Task: estimate the r2SCAN+rVV10 shifted to the HSE06 gap result for GeSCl (Cm).
Answer: calculated optical absorption onset relative to Eg 0.26 eV, direct-transition absorption onset at α = 10 × 10⁴ cm⁻¹ 3.81 eV, direct contribution to the absorption coefficient at 589 nm 0.00 per μm and photovoltaic efficiency limit of a 0.5 μm film from direct optical transitions 8.0 %

Q: What does r2SCAN shifted to the HSE06 gap give for triclinic Cu₂KAsS₃ (P1̄, no. 2)?
A: The calculated optical absorption onset relative to Eg is 0.07 eV, the direct-transition absorption onset at α = 10 × 10⁴ cm⁻¹ is 2.62 eV, the direct contribution to the absorption coefficient at 589 nm is 0.00 per μm and the photovoltaic efficiency limit of a 0.5 μm film from direct optical transitions is 16.9 %.

Q: What does r2SCAN shifted to the HSE06 gap give for trigonal Lu₂HoN₃ (P3̄m1, no. 164) (remark: 4f levels left out)?
A: The calculated optical absorption onset relative to Eg is 0.64 eV, the direct-transition absorption onset at α = 10 × 10⁴ cm⁻¹ is 1.59 eV, the direct contribution to the absorption coefficient at 589 nm is 21 per μm and the photovoltaic efficiency limit of a 0.5 μm film from direct optical transitions is 14.8 %.

Q: What does r2SCAN+rVV10 shifted to the HSE06 gap give for monoclinic Ac₂NdCs₃Te₆ (C2/m, no. 12) (remark: 4f levels left out)?
A: The calculated optical absorption onset relative to Eg is 0.44 eV, the direct-transition absorption onset at α = 10 × 10⁴ cm⁻¹ is 2.88 eV, the direct contribution to the absorption coefficient at 589 nm is 0.00 per μm and the photovoltaic efficiency limit of a 0.5 μm film from direct optical transitions is 6.6 %.

Q: What does r2SCAN+rVV10 shifted to the HSE06 gap give for monoclinic CoSCl (C2/m, no. 12)?
A: The calculated optical absorption onset relative to Eg is 0.27 eV, the direct-transition absorption onset at α = 10 × 10⁴ cm⁻¹ is 2.95 eV, the direct contribution to the absorption coefficient at 589 nm is 0.00 per μm and the photovoltaic efficiency limit of a 0.5 μm film from direct optical transitions is 8.2 %.

Q: What does r2SCAN+rVV10 shifted to the HSE06 gap give for monoclinic Sn₂Mg₂As₃P (C2, no. 5)?
A: The calculated optical absorption onset relative to Eg is 0.12 eV, the direct-transition absorption onset at α = 10 × 10⁴ cm⁻¹ is 2.40 eV, the direct contribution to the absorption coefficient at 589 nm is 5.1 per μm and the photovoltaic efficiency limit of a 0.5 μm film from direct optical transitions is 28.2 %.

Q: What does r2SCAN+rVV10 shifted to the HSE06 gap give for Sr2PbBiP (P21/m)?
A: The calculated optical absorption onset relative to Eg is 0.45 eV, the direct-transition absorption onset at α = 10 × 10⁴ cm⁻¹ is 1.08 eV, the direct contribution to the absorption coefficient at 589 nm is 37 per μm and the photovoltaic efficiency limit of a 0.5 μm film from direct optical transitions is 7.7 %.

Q: What does r2SCAN shifted to the HSE06 gap give for monoclinic Co₂VNbGe₂ (Pm, no. 6)?
A: The calculated optical absorption onset relative to Eg is 0.54 eV, the direct-transition absorption onset at α = 10 × 10⁴ cm⁻¹ is 2.28 eV, the direct contribution to the absorption coefficient at 589 nm is 1.4 per μm and the photovoltaic efficiency limit of a 0.5 μm film from direct optical transitions is 16.4 %.

Task: estimate the r2SCAN shifted to the HSE06 gap result for BaNiC2 (Amm2).
Answer: calculated optical absorption onset relative to Eg 0.36 eV, direct-transition absorption onset at α = 10 × 10⁴ cm⁻¹ 1.79 eV, direct contribution to the absorption coefficient at 589 nm 34 per μm and photovoltaic efficiency limit of a 0.5 μm film from direct optical transitions 22.7 %

Task: estimate the r2SCAN+U shifted to the HSE06 gap result for rhombohedral AgFeC₂O₆ (R3̄, no. 148).
Answer: calculated optical absorption onset relative to Eg 0.06 eV, direct-transition absorption onset at α = 10 × 10⁴ cm⁻¹ 2.75 eV, direct contribution to the absorption coefficient at 589 nm 0.00 per μm and photovoltaic efficiency limit of a 0.5 μm film from direct optical transitions 7.6 %

Q: What does r2SCAN+rVV10 shifted to the HSE06 gap give for rhombohedral HfSm₃Tl₃S₈ (R3̄m, no. 166) (remark: 4f levels left out)?
A: The calculated optical absorption onset relative to Eg is 1.03 eV, the direct-transition absorption onset at α = 10 × 10⁴ cm⁻¹ is 3.26 eV, the direct contribution to the absorption coefficient at 589 nm is 0.015 per μm and the photovoltaic efficiency limit of a 0.5 μm film from direct optical transitions is 7.4 %.

Task: estimate the r2SCAN+rVV10 shifted to the HSE06 gap result for rhombohedral NpNd₃Tl₃S₈ (R3̄m, no. 166) (remark: 4f levels left out).
Answer: calculated optical absorption onset relative to Eg 0.96 eV, direct-transition absorption onset at α = 10 × 10⁴ cm⁻¹ 3.33 eV, direct contribution to the absorption coefficient at 589 nm 0.013 per μm and photovoltaic efficiency limit of a 0.5 μm film from direct optical transitions 8.4 %

Task: estimate the r2SCAN+rVV10 shifted to the HSE06 gap result for orthorhombic ZnCaCs₂As₂ (Ibam, no. 72).
Answer: calculated optical absorption onset relative to Eg 0.61 eV, direct-transition absorption onset at α = 10 × 10⁴ cm⁻¹ 2.56 eV, direct contribution to the absorption coefficient at 589 nm 0.23 per μm and photovoltaic efficiency limit of a 0.5 μm film from direct optical transitions 13.1 %

Task: estimate the r2SCAN+U shifted to the HSE06 gap result for CaTiVO5 (C2/c).
Answer: calculated optical absorption onset relative to Eg 0.43 eV, direct-transition absorption onset at α = 10 × 10⁴ cm⁻¹ 3.77 eV, direct contribution to the absorption coefficient at 589 nm 0.20 per μm and photovoltaic efficiency limit of a 0.5 μm film from direct optical transitions 15.1 %

Q: What does r2SCAN+rVV10 shifted to the HSE06 gap give for monoclinic NpLiICl₄ (C2/m, no. 12)?
A: The calculated optical absorption onset relative to Eg is 0.27 eV, the direct-transition absorption onset at α = 10 × 10⁴ cm⁻¹ is 3.37 eV, the direct contribution to the absorption coefficient at 589 nm is 0.00 per μm and the photovoltaic efficiency limit of a 0.5 μm film from direct optical transitions is 9.9 %.

Task: estimate the r2SCAN+rVV10 shifted to the HSE06 gap result for monoclinic IrF₄ (P2₁/c, no. 14).
Answer: calculated optical absorption onset relative to Eg 0.00 eV, direct-transition absorption onset at α = 10 × 10⁴ cm⁻¹ 2.05 eV and photovoltaic efficiency limit of a 0.5 μm film from direct optical transitions 16.7 %